Relaxed structures from a DFT study of W on Mg's site in Mg3CdTe4 (P-43m)

They can include metastable forms and reference structures, such as a clean host or a free molecule. Learned potentials proposed many of the starting structures, and made any amorphous part.

A periodic cell (Cd12Mg35Te48W, charge +3, atomic moments summing to 0.9 μB), relaxed in r2SCAN+rVV10:
96
Lattice="6.4584 12.9167 6.4584 6.4584 6.4584 -12.9167 -6.4584 12.9167 -6.4584" pbc="T T T"
Te 1.512 21.111 -17.628
Mg 3.283 19.316 -16.064
Te 4.804 14.546 -14.564
Te 1.63 17.697 -14.569
Te 4.794 27.438 -14.526
Mg 3.247 16.135 -12.888
Cd 6.46 19.389 -12.905
Cd 0.161 19.229 -12.763
Mg 3.281 22.514 -12.846
Te 1.646 14.524 -11.28
Te -1.655 17.724 -11.279
Te 4.803 17.77 -11.286
Te 8.074 21.036 -11.286
Te 4.809 24.199 -11.294
Te 4.953 11.173 -11.166
Te 8.085 14.594 -11.241
Te 1.622 21.03 -11.228
W 6.457 9.679 -9.677
Mg 0.007 16.123 -9.667
Mg 6.457 16.235 -9.679
Mg 6.452 22.611 -9.675
Mg 3.228 25.791 -9.655
Mg 6.456 28.982 -9.682
Mg 3.182 12.972 -9.597
Mg 3.243 19.374 -9.636
Mg -0.008 22.601 -9.6
Te 4.95 8.191 -8.18
Te 7.957 11.178 -8.192
Te 1.626 11.269 -8.103
Te -1.658 14.531 -8.075
Te 4.827 14.601 -8.114
Te 1.612 17.74 -8.083
Te 8.101 17.777 -8.071
Te 4.819 21.033 -8.073
Te 1.629 24.194 -8.057
Te 8.104 24.207 -8.065
Te 4.817 27.44 -8.084
Cd 12.746 19.236 -6.604
Mg 9.667 16.147 -6.472
Mg -3.172 16.225 -6.513
Cd 6.437 19.39 -6.454
Mg 9.624 22.518 -6.511
Mg 3.224 29.035 -6.471
Mg 3.181 9.78 -6.393
Cd 0.02 12.94 -6.441
Mg 3.224 16.192 -6.436
Cd 0.008 19.396 -6.449
Mg 3.208 22.592 -6.43
Cd 6.435 25.812 -6.439
Cd 6.294 13.08 -6.299
Te 1.646 8.09 -4.844
Te -1.647 11.3 -4.837
Te 4.833 11.264 -4.775
Te 1.664 14.55 -4.828
Te 8.13 14.545 -4.804
Te -1.633 17.721 -4.805
Te 11.287 17.705 -4.791
Te 4.844 17.752 -4.808
Te 1.616 21.006 -4.792
Te 8.085 21.032 -4.79
Te 4.806 24.193 -4.81
Mg 9.639 19.327 -3.3
Mg -3.18 19.424 -3.304
Mg 3.243 6.481 -3.234
Mg 0.01 9.708 -3.245
Mg 3.223 12.94 -3.187
Mg 0.046 16.145 -3.232
Mg 6.473 16.171 -3.212
Mg 3.224 19.37 -3.226
Mg -0.035 22.586 -3.22
Mg 6.41 22.604 -3.218
Mg 3.214 25.828 -3.241
Te 1.629 4.798 -1.668
Te -1.636 14.573 -1.657
Te 4.792 8.086 -1.6
Te 1.615 11.292 -1.63
Te 4.844 14.565 -1.637
Te 1.64 17.736 -1.637
Te 8.123 17.771 -1.614
Te 4.804 21.012 -1.631
Te 1.644 24.188 -1.62
Cd 0.172 6.614 -0.143
Mg 3.233 9.731 0.006
Cd 6.441 12.918 0.006
Mg 3.227 16.14 -0.013
Cd 0.016 19.353 -0.003
Cd 6.434 19.386 -0.008
Mg 3.224 22.58 0.018
Te 8.1 14.542 1.627
Te 4.821 17.74 1.613
Te 1.64 20.983 1.639
Te 4.819 11.291 1.655
Mg 3.194 12.924 3.195
Mg 6.456 16.142 3.158
Mg 3.228 19.34 3.213
Te 4.819 14.581 4.786

A periodic cell (Cd6Mg17Te24W, charge +3, net moment 1 μB), relaxed in HSE06:
48
Lattice="6.4584 -6.4584 6.4584 6.4584 -6.4584 -6.4584 6.4584 12.9167 0" pbc="T T T"
Te 11.326 -1.664 -4.795
Te 8.071 1.664 -4.768
Te 11.308 4.788 -4.766
Te 7.974 -4.694 -4.71
Mg 9.769 0.052 -3.332
Mg 9.611 6.402 -3.331
W 6.458 -3.227 -3.217
Mg 12.935 3.137 -3.224
Mg 9.735 -6.532 -3.139
Te 11.304 -4.841 -1.651
Te 4.941 -4.697 -1.732
Te 7.98 -1.765 -1.73
Te 14.587 -1.642 -1.619
Te 11.284 1.585 -1.626
Te 4.804 1.686 -1.631
Te 14.576 4.766 -1.635
Te 8.098 4.861 -1.63
Cd 13.097 -6.338 -0.1
Mg 9.69 3.224 -0.065
Mg 9.766 -3.316 0.041
Mg 16.149 -3.233 0.022
Mg 3.156 -3.149 0.04
Cd 12.944 -0.026 -0.015
Mg 16.114 3.103 -0.024
Mg 3.268 3.351 -0.022
Cd 6.443 6.471 -0.014
Cd 6.334 0.145 0.102
Cd 13.044 6.305 0.097
Te 8.107 -4.842 1.619
Te 4.815 -1.627 1.625
Te 11.264 -1.624 1.596
Te 8.144 1.615 1.597
Te 11.234 4.838 1.594
Te 8.116 8.076 1.598
Te 11.402 -8.22 1.744
Te 14.514 1.658 1.66
Mg 6.464 -3.235 3.205
Mg 12.9 -3.146 3.233
Mg 9.714 -0.001 3.222
Mg 6.545 3.216 3.228
Mg 12.831 3.232 3.224
Mg 9.668 6.454 3.222
Mg 9.644 -6.391 3.322
Te 4.84 -4.818 4.793
Te 8.086 -1.649 4.791
Te 11.255 1.631 4.843
Te 14.53 4.83 4.803
Cd 12.743 6.326 6.359

A periodic cell (Cd6Mg17Te24W, charge +2, net moment 2 μB), relaxed in HSE06:
48
Lattice="6.4584 -6.4584 6.4584 6.4584 -6.4584 -6.4584 6.4584 12.9167 0" pbc="T T T"
Te 11.322 -1.654 -4.812
Te 8.082 1.655 -4.785
Te 11.297 4.797 -4.785
Te 7.983 -4.756 -4.742
Mg 9.733 0.014 -3.304
Mg 9.649 6.44 -3.304
Mg 9.708 -6.492 -3.157
W 6.458 -3.229 -3.22
Mg 12.936 3.166 -3.229
Te 4.935 -4.754 -1.702
Te 7.988 -1.71 -1.704
Te 11.307 -4.847 -1.628
Te 14.574 -1.646 -1.633
Te 11.276 1.594 -1.641
Te 4.805 1.671 -1.621
Te 14.575 4.782 -1.623
Te 8.107 4.853 -1.644
Cd 13.041 -6.404 -0.046
Mg 9.731 -3.294 0.02
Mg 3.19 -3.17 0.019
Mg 16.149 -3.234 0.01
Cd 19.258 -0.064 -0.045
Cd 12.933 -0.021 -0.023
Mg 16.133 3.141 -0.001
Mg 9.691 3.224 -0.047
Mg 3.247 3.312 0
Cd 6.454 6.466 -0.022
Cd 6.545 -6.541 0.052
Cd 6.376 0.071 0.052
Te 8.112 -4.842 1.635
Te 4.806 -1.624 1.639
Te 11.263 -1.629 1.598
Te 8.119 1.613 1.596
Te 14.516 1.647 1.646
Te 11.259 4.838 1.597
Te 8.117 8.082 1.598
Te 11.393 -8.162 1.714
Mg 6.461 -3.233 3.216
Mg 12.901 -3.173 3.23
Mg 9.706 0.003 3.217
Mg 6.512 3.207 3.226
Mg 12.865 3.242 3.225
Mg 9.675 6.45 3.217
Mg 9.669 -6.429 3.302
Te 4.827 -4.819 4.801
Te 8.096 -1.647 4.799
Te 11.268 1.634 4.829
Te 14.53 4.839 4.826

A periodic cell (Cd6Mg17Te24W, charge +1, net moment 3 μB), relaxed in HSE06 with forces of up to 0.12 eV/Å left:
48
Lattice="6.4584 -6.4584 6.4584 6.4584 -6.4584 -6.4584 6.4584 12.9167 0" pbc="T T T"
Cd 6.412 -6.406 -6.394
Te 8.104 1.618 -4.795
Te 11.279 4.836 -4.791
Te 8.162 -4.784 -4.721
W 6.462 -3.249 -3.307
Mg 9.739 -0.024 -3.28
Mg 9.639 6.477 -3.276
Mg 9.781 -6.508 -3.167
Mg 12.918 3.21 -3.227
Te 8.076 -1.776 -1.753
Te 4.827 -4.684 -1.736
Te 11.276 -11.253 -1.608
Te 8.091 -8.083 -1.638
Te 11.36 -4.882 -1.592
Te 14.574 -1.648 -1.636
Te 4.833 1.621 -1.643
Te 11.276 1.607 -1.644
Te 8.104 4.838 -1.647
Cd 6.45 -6.418 -0.063
Cd 6.467 -0.049 -0.063
Mg 9.736 -3.297 -0.007
Mg 3.172 -3.161 0.003
Mg 16.153 -3.234 0.016
Cd 12.912 -0.031 -0.022
Mg 9.69 3.223 -0.022
Mg 16.085 3.198 0.01
Mg 3.305 3.263 0
Cd 6.477 6.475 -0.019
Cd 12.968 -6.522 0.069
Te 8.072 -4.819 1.606
Te 11.266 -1.651 1.617
Te 4.847 -1.645 1.61
Te 8.108 1.574 1.578
Te 14.484 1.649 1.64
Te 4.899 4.801 1.644
Te 11.27 4.876 1.577
Te 8.109 8.102 1.625
Te 11.233 -8.139 1.758
Mg 6.461 -3.232 3.232
Mg 12.918 -3.217 3.222
Mg 9.688 -0.014 3.233
Mg 6.521 3.173 3.227
Mg 12.858 3.274 3.222
Mg 9.694 6.468 3.235
Mg 9.598 -6.412 3.289
Te 8.104 -1.667 4.846
Te 11.272 1.636 4.824
Te 14.474 4.873 4.859

A periodic cell (Cd6Mg17Te24W, net moment 2 μB), relaxed in HSE06:
48
Lattice="6.4584 -6.4584 6.4584 6.4584 -6.4584 -6.4584 6.4584 12.9167 0" pbc="T T T"
Cd 6.479 -6.388 -6.385
Te 8.094 1.613 -4.811
Te 11.287 4.841 -4.808
Te 8.153 -4.777 -4.736
W 6.459 -3.255 -3.294
Mg 9.711 -0.029 -3.26
Mg 9.668 6.483 -3.258
Mg 9.755 -6.481 -3.195
Mg 6.454 3.219 -3.229
Mg 12.923 3.232 -3.225
Te 8.084 -1.762 -1.751
Te 4.823 -4.702 -1.736
Te 8.107 4.828 -1.65
Te 11.283 -11.262 -1.605
Te 8.091 -8.073 -1.631
Te 11.345 -4.858 -1.607
Te 14.568 -1.644 -1.633
Te 4.833 1.608 -1.633
Te 11.275 1.619 -1.647
Cd 6.407 -6.39 -0.08
Cd 6.515 -0.077 -0.081
Mg 9.707 -3.275 -0.02
Mg 3.204 -3.185 -0.014
Mg 16.151 -3.233 0.023
Cd 12.898 -0.028 -0.016
Mg 3.281 3.241 0.003
Mg 9.69 3.224 -0.004
Mg 16.106 3.222 0.015
Cd 6.49 6.474 -0.016
Cd 12.898 -6.539 0.079
Te 8.073 -4.824 1.611
Te 11.264 -1.653 1.63
Te 4.846 -1.637 1.612
Te 8.098 1.595 1.6
Te 14.5 1.635 1.63
Te 4.883 4.818 1.631
Te 11.281 4.857 1.599
Te 8.114 8.105 1.635
Te 11.243 -8.151 1.746
Mg 6.458 -3.232 3.228
Mg 9.676 -0.013 3.239
Mg 6.497 3.195 3.225
Mg 12.882 3.255 3.223
Mg 9.706 6.466 3.24
Mg 9.624 -6.44 3.261
Te 8.093 -1.656 4.849
Te 11.276 1.633 4.828
Te 14.491 4.853 4.848

A periodic cell (Cd6Mg17Te24W, charge -1, net moment 5 μB), relaxed in HSE06:
48
Lattice="6.4584 -6.4584 6.4584 6.4584 -6.4584 -6.4584 6.4584 12.9167 0" pbc="T T T"
Te 8.063 -4.844 -4.848
Te 11.257 -1.628 -4.837
Te 11.288 4.816 -4.847
Mg 9.638 -6.452 -3.251
W 6.457 -3.24 -3.231
Mg 12.89 -3.213 -3.235
Mg 9.636 -0.015 -3.232
Mg 12.912 3.228 -3.238
Mg 9.718 6.459 -3.23
Te 11.237 -4.799 -1.668
Te 8.09 4.811 -1.652
Te 8.06 -1.617 -1.628
Te 14.539 -1.635 -1.635
Te 4.803 1.64 -1.632
Te 11.266 1.627 -1.649
Te 14.547 4.802 -1.631
Te 11.3 8.061 -1.631
Mg 9.713 -9.687 0.008
Cd 12.852 -6.454 -0.032
Mg 3.269 -3.252 -0.025
Mg 9.627 -3.225 -0.023
Mg 16.137 -3.236 0.001
Cd 0.046 -0.025 -0.04
Cd 6.456 0.003 -0.001
Cd 12.896 -0.002 -0.001
Mg 3.184 3.215 0.007
Mg 9.677 3.22 -0.003
Cd 6.462 6.441 -0.004
Cd 12.895 6.437 -0.003
Te 11.295 -8.095 1.618
Te 8.081 -4.843 1.635
Te 14.525 -4.829 1.61
Te 4.811 -1.632 1.637
Te 11.264 -1.647 1.624
Te 14.555 1.613 1.622
Te 8.092 8.087 1.623
Te 8.084 1.651 1.651
Te 11.267 4.792 1.651
Mg 9.713 -6.481 3.204
Mg 6.449 -3.236 3.214
Mg 12.898 -3.246 3.223
Mg 9.672 -0.013 3.222
Mg 12.918 3.196 3.22
Mg 9.682 6.456 3.225
Te 8.074 -1.631 4.816
Te 11.273 1.617 4.823
Te 14.575 4.777 4.785
Te 11.284 8.076 4.815

A periodic cell (Cd6Mg17Te24W, charge +4), relaxed in HSE06:
48
Lattice="6.4584 -6.4584 6.4584 6.4584 -6.4584 -6.4584 6.4584 12.9167 0" pbc="T T T"
Te 11.335 -1.686 -4.792
Te 7.905 -4.705 -4.686
Te 8.071 1.662 -4.745
Te 11.31 4.792 -4.744
Mg 9.829 0.081 -3.364
Mg 9.554 6.375 -3.363
W 6.457 -3.229 -3.216
Mg 12.939 3.124 -3.226
Mg 9.792 -6.563 -3.11
Te 7.916 -1.757 -1.751
Te 11.316 -4.817 -1.672
Te 5.003 -4.705 -1.748
Te 4.815 1.674 -1.651
Te 14.602 -1.637 -1.601
Te 11.293 1.591 -1.618
Te 14.568 4.781 -1.65
Te 8.091 4.858 -1.623
Cd 13.159 -6.27 -0.159
Mg 16.067 3.074 -0.068
Mg 9.688 3.224 -0.072
Mg 3.319 3.379 -0.069
Mg 16.151 -3.233 0.037
Cd 12.957 -0.017 -0.022
Cd 6.431 6.463 -0.02
Mg 9.827 -3.326 0.072
Mg 9.55 9.782 0.072
Cd 6.298 0.205 0.167
Cd 13.079 6.243 0.167
Te 8.108 -4.822 1.599
Te 4.813 -1.647 1.607
Te 11.274 -1.598 1.597
Te 8.163 1.619 1.609
Te 11.213 4.832 1.607
Te 8.104 8.053 1.6
Te 14.506 1.679 1.664
Te 11.471 -8.211 1.767
Mg 6.462 -3.236 3.196
Mg 12.899 -3.129 3.228
Mg 9.715 -0.005 3.235
Mg 6.581 3.234 3.229
Mg 12.793 3.211 3.224
Mg 9.664 6.458 3.234
Mg 9.588 -6.358 3.35
Te 4.845 -4.804 4.791
Te 8.079 -1.665 4.79
Te 14.518 4.803 4.777
Te 11.24 1.624 4.861
Cd 12.682 6.255 6.294

A periodic cell (Cd6Mg17Te24W, charge -2, net moment 4 μB), relaxed in HSE06:
48
Lattice="6.4584 -6.4584 6.4584 6.4584 -6.4584 -6.4584 6.4584 12.9167 0" pbc="T T T"
Te 8.116 -4.803 -4.808
Te 11.274 -1.621 -4.836
Te 11.318 4.817 -4.847
Mg 9.673 -6.461 -3.247
W 6.469 -3.229 -3.24
Mg 12.899 -3.199 -3.229
Mg 9.654 0.007 -3.243
Mg 6.446 3.208 -3.228
Mg 12.936 3.237 -3.228
Mg 9.729 6.447 -3.242
Te 4.819 -4.807 -1.685
Te 11.254 -4.782 -1.664
Te 8.107 -1.644 -1.672
Te 8.114 4.798 -1.656
Te 8.12 11.235 -1.665
Te 8.101 -8.1 -1.636
Te 14.556 -1.639 -1.628
Te 4.82 1.632 -1.633
Te 11.274 1.645 -1.649
Mg 9.712 -9.681 0
Cd 12.82 -6.475 -0.002
Mg 3.284 -3.241 -0.013
Mg 9.635 -3.225 -0.008
Mg 16.152 -3.234 0.021
Cd 0.101 0.011 -0.002
Cd 6.512 -0.016 -0.025
Cd 12.887 -0.01 0.007
Mg 3.207 3.222 -0.004
Mg 9.691 3.223 0.021
Cd 6.503 6.451 0.002
Cd 12.858 6.466 -0.03
Te 8.078 -4.833 1.636
Te 14.523 -4.824 1.61
Te 4.838 -1.631 1.635
Te 14.562 1.616 1.625
Te 8.125 8.098 1.65
Te 11.267 -8.12 1.656
Te 11.258 -1.648 1.652
Te 8.098 1.664 1.68
Te 11.274 4.784 1.684
Mg 9.701 -6.463 3.209
Mg 6.459 -3.232 3.219
Mg 12.934 3.193 3.23
Mg 9.67 -0.013 3.252
Mg 9.709 6.464 3.255
Te 4.852 -4.833 4.838
Te 8.066 -1.631 4.833
Te 11.287 1.626 4.832

A periodic cell (Cd6Mg17Te24W), relaxed in HSE06:
48
Lattice="6.4584 -6.4584 6.4584 6.4584 -6.4584 -6.4584 6.4584 12.9167 0" pbc="T T T"
Cd 6.458 -6.446 -6.45
Te 8.016 -4.764 -4.758
Te 11.282 -1.637 -4.834
Te 8.07 1.631 -4.825
Te 11.284 4.812 -4.828
Mg 9.657 -0.024 -3.253
Mg 9.697 6.466 -3.255
Mg 9.659 -6.461 -3.216
W 6.45 -3.24 -3.241
Mg 12.915 3.21 -3.235
Te 4.885 -4.754 -1.716
Te 8.01 -1.721 -1.717
Te 11.259 1.608 -1.656
Te 8.097 4.831 -1.658
Te 11.274 -4.843 -1.628
Te 14.545 -1.65 -1.649
Te 4.806 1.637 -1.62
Te 14.547 4.802 -1.623
Cd 12.9 -6.489 0.014
Mg 9.654 -3.256 -0.014
Mg 3.241 -3.219 -0.017
Mg 16.136 -3.239 0.001
Cd 6.458 -0.032 -0.032
Cd 12.902 -0.02 -0.021
Mg 3.201 3.236 0.01
Mg 9.677 3.22 -0.021
Mg 16.154 3.208 0.008
Cd 6.457 6.456 -0.018
Cd 12.899 6.471 -0.032
Te 8.086 -4.85 1.637
Te 4.808 -1.624 1.637
Te 11.254 -1.648 1.612
Te 8.078 1.619 1.608
Te 14.53 1.621 1.621
Te 11.275 4.823 1.607
Te 8.101 8.09 1.612
Te 11.339 -8.17 1.704
Mg 9.695 -6.471 3.241
Mg 6.448 -3.235 3.218
Mg 12.893 -3.227 3.226
Mg 9.674 -0.004 3.215
Mg 6.446 3.207 3.22
Mg 12.906 3.231 3.215
Mg 9.682 6.449 3.214
Te 8.079 -1.639 4.813
Te 11.271 1.63 4.812
Te 14.538 4.823 4.825
Te 11.276 8.084 4.813

A periodic cell (Cd6Mg17Te24W, net moment 4 μB), relaxed in HSE06:
48
Lattice="6.4584 -6.4584 6.4584 6.4584 -6.4584 -6.4584 6.4584 12.9167 0" pbc="T T T"
Cd 6.457 -6.454 -6.414
Te 11.299 -1.635 -4.828
Te 11.278 4.788 -4.834
Te 8.106 -4.871 -4.709
Mg 9.728 0.051 -3.281
Mg 9.627 6.392 -3.283
Mg 9.743 -6.532 -3.208
W 6.453 -3.24 -3.237
Mg 12.944 3.223 -3.239
Te 8.103 -1.605 -1.765
Te 11.25 8.052 -1.769
Te 14.543 -1.638 -1.653
Te 11.287 -11.28 -1.604
Te 11.294 -4.854 -1.626
Te 4.777 1.652 -1.613
Te 11.295 1.652 -1.64
Te 8.06 4.79 -1.643
Te 14.58 4.79 -1.613
Mg 3.245 -3.241 -0.07
Mg 9.651 -3.231 -0.069
Cd 6.462 -0.017 -0.065
Cd 12.894 6.461 -0.072
Mg 16.135 -3.239 -0.023
Cd 12.894 -0.022 -0.017
Mg 9.677 3.222 -0.003
Cd 6.462 6.458 -0.015
Mg 9.706 -9.7 0.065
Cd 12.895 -6.49 0.051
Mg 3.192 3.224 0.063
Te 8.05 -4.807 1.579
Te 14.533 -4.807 1.624
Te 4.847 -1.668 1.581
Te 11.237 -1.65 1.604
Te 8.083 1.604 1.615
Te 14.512 1.617 1.627
Te 11.271 4.843 1.61
Te 8.116 8.094 1.602
Te 11.25 -8.069 1.76
Mg 6.448 -3.239 3.226
Mg 12.869 -3.24 3.217
Mg 9.663 -0.024 3.234
Mg 6.457 3.204 3.221
Mg 12.893 3.236 3.214
Mg 9.69 6.468 3.231
Mg 9.612 -6.399 3.251
Te 11.272 1.62 4.807
Te 14.517 4.833 4.824
Te 8.067 -1.655 4.855

A periodic cell (Cd6Mg17Te24W, charge +4), relaxed in DD-RSH-CAM:
48
Lattice="6.4584 -6.4584 6.4584 6.4584 -6.4584 -6.4584 6.4584 12.9167 0" pbc="T T T"
Te 11.328 -1.691 -4.786
Te 7.909 -4.698 -4.678
Te 8.074 1.667 -4.744
Te 11.306 4.787 -4.742
Mg 9.832 0.088 -3.369
Mg 9.551 6.368 -3.367
W 6.458 -3.23 -3.218
Mg 12.938 3.126 -3.226
Mg 9.796 -6.568 -3.105
Te 4.998 -4.696 -1.756
Te 7.92 -1.767 -1.76
Te 11.311 -4.811 -1.677
Te 4.813 1.68 -1.653
Te 14.572 4.776 -1.652
Te 14.605 -1.641 -1.604
Te 11.289 1.596 -1.621
Te 8.094 4.852 -1.626
Cd 13.158 -6.27 -0.16
Mg 16.064 3.069 -0.073
Mg 9.688 3.224 -0.069
Mg 3.321 3.385 -0.076
Mg 16.151 -3.233 0.036
Cd 12.956 -0.016 -0.021
Cd 6.431 6.462 -0.019
Mg 9.831 -3.331 0.078
Mg 9.547 9.786 0.078
Cd 6.301 0.204 0.165
Cd 13.076 6.244 0.166
Te 8.11 -4.819 1.604
Te 4.811 -1.649 1.611
Te 11.271 -1.602 1.603
Te 8.165 1.625 1.614
Te 11.21 4.827 1.612
Te 8.108 8.057 1.605
Te 14.512 1.684 1.67
Te 11.467 -8.218 1.774
Mg 6.462 -3.235 3.197
Mg 12.9 -3.13 3.227
Mg 9.715 -0.003 3.233
Mg 6.581 3.236 3.229
Mg 12.792 3.21 3.224
Mg 9.663 6.456 3.232
Mg 9.585 -6.353 3.355
Te 4.841 -4.802 4.785
Te 8.082 -1.666 4.784
Te 14.525 4.798 4.772
Te 11.236 1.627 4.858
Cd 12.683 6.255 6.294

A periodic cell (Cd6Mg17Te24W, charge +3, net moment 1 μB), relaxed in DD-RSH-CAM:
48
Lattice="6.4584 -6.4584 6.4584 6.4584 -6.4584 -6.4584 6.4584 12.9167 0" pbc="T T T"
Te 11.319 -1.668 -4.79
Te 8.073 1.669 -4.768
Te 11.305 4.783 -4.765
Te 7.986 -4.688 -4.703
Mg 9.77 0.058 -3.335
Mg 9.609 6.396 -3.333
W 6.459 -3.228 -3.217
Mg 12.935 3.139 -3.224
Mg 9.737 -6.536 -3.134
Te 11.299 -4.835 -1.655
Te 4.928 -4.689 -1.741
Te 7.992 -1.773 -1.738
Te 14.59 -1.646 -1.623
Te 11.28 1.59 -1.629
Te 4.802 1.692 -1.633
Te 14.579 4.761 -1.637
Te 8.101 4.855 -1.633
Cd 13.095 -6.339 -0.1
Mg 9.689 3.224 -0.063
Mg 9.768 -3.32 0.046
Mg 16.149 -3.233 0.021
Mg 3.154 -3.145 0.045
Cd 12.943 -0.026 -0.015
Mg 16.113 3.098 -0.029
Mg 3.268 3.356 -0.027
Cd 6.442 6.471 -0.013
Cd 6.337 0.143 0.101
Cd 13.042 6.306 0.096
Te 8.109 -4.84 1.624
Te 4.812 -1.629 1.63
Te 11.261 -1.628 1.601
Te 8.146 1.62 1.601
Te 11.232 4.833 1.598
Te 8.12 8.08 1.603
Te 14.521 1.662 1.666
Te 11.39 -8.227 1.752
Mg 6.463 -3.234 3.205
Mg 12.901 -3.148 3.233
Mg 9.714 0 3.22
Mg 6.544 3.217 3.228
Mg 12.832 3.231 3.225
Mg 9.668 6.453 3.221
Mg 9.643 -6.386 3.326
Te 4.836 -4.816 4.786
Te 8.089 -1.65 4.785
Te 11.25 1.634 4.839
Te 14.536 4.825 4.798
Cd 12.745 6.327 6.359

A periodic cell (Cd6Mg17Te24W, charge +2, net moment 2 μB), relaxed in DD-RSH-CAM with forces of up to 0.16 eV/Å left:
48
Lattice="6.4584 -6.4584 6.4584 6.4584 -6.4584 -6.4584 6.4584 12.9167 0" pbc="T T T"
Te 11.315 -1.66 -4.808
Te 8.085 1.657 -4.783
Te 11.293 4.795 -4.782
Te 7.983 -4.746 -4.732
Mg 9.731 0.014 -3.304
Mg 9.65 6.441 -3.302
Mg 9.708 -6.49 -3.157
W 6.459 -3.23 -3.221
Mg 12.935 3.168 -3.228
Te 4.934 -4.742 -1.714
Te 7.988 -1.721 -1.715
Te 11.303 -4.842 -1.632
Te 14.577 -1.651 -1.636
Te 11.272 1.598 -1.646
Te 4.802 1.675 -1.623
Te 8.111 4.848 -1.648
Te 14.58 4.779 -1.626
Cd 6.542 -6.537 0.048
Cd 13.039 -6.407 -0.043
Mg 9.729 -3.294 0.02
Mg 3.192 -3.171 0.018
Mg 16.149 -3.235 0.011
Cd 19.261 -0.061 -0.042
Cd 12.933 -0.021 -0.022
Cd 6.379 0.067 0.047
Mg 16.135 3.142 -0.001
Mg 9.69 3.224 -0.045
Mg 3.245 3.311 0
Cd 6.454 6.464 -0.021
Te 8.116 -4.839 1.639
Te 4.802 -1.627 1.643
Te 11.259 -1.635 1.601
Te 8.119 1.617 1.599
Te 14.524 1.653 1.65
Te 11.258 4.835 1.601
Te 8.121 8.088 1.602
Te 11.392 -8.173 1.725
Mg 6.461 -3.233 3.216
Mg 12.901 -3.175 3.229
Mg 9.705 0.003 3.216
Mg 6.511 3.208 3.226
Mg 12.865 3.241 3.226
Mg 9.674 6.45 3.217
Mg 9.671 -6.428 3.302
Te 4.822 -4.816 4.798
Te 8.1 -1.65 4.796
Te 11.264 1.637 4.826
Te 14.536 4.835 4.822

A periodic cell (Cd6Mg17Te24W, charge +1, net moment 3 μB), relaxed in DD-RSH-CAM:
48
Lattice="6.4584 -6.4584 6.4584 6.4584 -6.4584 -6.4584 6.4584 12.9167 0" pbc="T T T"
Cd 12.863 6.509 -6.395
Te 8.109 1.626 -4.788
Te 11.276 4.828 -4.782
Te 8.177 -4.794 -4.733
W 6.46 -3.249 -3.308
Mg 9.747 -0.017 -3.283
Mg 9.632 6.471 -3.283
Mg 9.788 -6.512 -3.17
Mg 12.921 3.208 -3.227
Te 4.806 -4.7 -1.722
Te 8.091 -1.76 -1.737
Te 4.824 1.625 -1.651
Te 8.11 4.833 -1.652
Te 11.27 -11.252 -1.617
Te 8.101 -8.088 -1.645
Te 11.357 -4.88 -1.596
Te 14.582 -1.655 -1.642
Te 11.275 1.613 -1.646
Cd 6.455 -6.427 -0.059
Cd 6.462 -0.04 -0.059
Mg 9.746 -3.297 0
Mg 16.154 -3.233 0.018
Cd 12.915 -0.032 -0.025
Mg 9.691 3.223 -0.022
Mg 16.081 3.191 0.004
Mg 3.31 3.267 -0.005
Cd 6.476 6.475 -0.022
Mg 9.618 9.755 0.011
Cd 12.975 -6.52 0.066
Te 8.074 -4.81 1.609
Te 4.843 -1.651 1.608
Te 11.262 -1.646 1.625
Te 8.118 1.58 1.582
Te 14.482 1.656 1.644
Te 4.898 4.797 1.649
Te 11.262 4.87 1.584
Te 8.11 8.098 1.632
Te 11.218 -8.13 1.743
Mg 6.459 -3.231 3.233
Mg 12.915 -3.214 3.223
Mg 9.688 -0.011 3.236
Mg 6.522 3.17 3.227
Mg 12.857 3.277 3.224
Mg 9.695 6.465 3.236
Mg 9.591 -6.408 3.287
Te 8.11 -1.672 4.839
Te 11.267 1.643 4.82
Te 14.476 4.875 4.857

A periodic cell (Cd6Mg17Te24W, net moment 2 μB), relaxed in DD-RSH-CAM:
48
Lattice="6.4584 -6.4584 6.4584 6.4584 -6.4584 -6.4584 6.4584 12.9167 0" pbc="T T T"
Cd 6.473 -6.392 -6.389
Te 8.099 1.62 -4.809
Te 11.282 4.836 -4.806
Te 8.18 -4.81 -4.735
W 6.444 -3.26 -3.308
Mg 9.712 -0.022 -3.26
Mg 9.664 6.478 -3.256
Mg 9.767 -6.495 -3.187
Mg 6.455 3.219 -3.231
Mg 12.923 3.232 -3.225
Te 4.819 -4.73 -1.725
Te 8.096 -1.747 -1.745
Te 8.107 4.821 -1.652
Te 11.275 -11.257 -1.609
Te 8.095 -8.081 -1.636
Te 11.341 -4.85 -1.613
Te 14.571 -1.648 -1.637
Te 4.829 1.616 -1.636
Te 11.274 1.625 -1.649
Cd 6.413 -6.4 -0.073
Cd 6.512 -0.068 -0.079
Mg 9.706 -3.274 -0.02
Mg 3.208 -3.19 -0.018
Mg 16.151 -3.233 0.022
Cd 12.898 -0.028 -0.015
Mg 3.279 3.24 0.005
Mg 9.691 3.224 -0.005
Mg 16.107 3.228 0.019
Cd 6.49 6.474 -0.016
Cd 12.9 -6.528 0.074
Te 8.071 -4.817 1.613
Te 11.261 -1.658 1.634
Te 4.847 -1.645 1.612
Te 8.104 1.599 1.603
Te 14.504 1.638 1.634
Te 4.878 4.816 1.634
Te 11.275 4.85 1.604
Te 8.118 8.109 1.639
Te 11.221 -8.114 1.736
Mg 6.459 -3.232 3.23
Mg 9.677 -0.013 3.239
Mg 6.497 3.196 3.223
Mg 12.882 3.255 3.224
Mg 9.705 6.465 3.24
Mg 9.617 -6.428 3.262
Te 8.098 -1.658 4.846
Te 11.272 1.637 4.824
Te 14.496 4.851 4.846
